Calculated properties

Compound, Case, Method, Remark, Shortest Mo–Mo bond [Å], d_max(Mo–Mo) [Å], Mo–Si bond length to the adsorbate [Å]
adsorbate-free Mo(110), "surface Mo atom (bonded to 10 Mo, and to Si of the adsorbate; 0.1 Å above the adsorbate-free surface's top heavy atom) beside the adsorbed product of the step SiH3* → SiH2* + H* (earlier: SiH4 dissociates at its bond to H), surface coverage 0.89 nm⁻²", r2SCAN+rVV10, the product may have lower forms, 2.66, 3.18, 3.04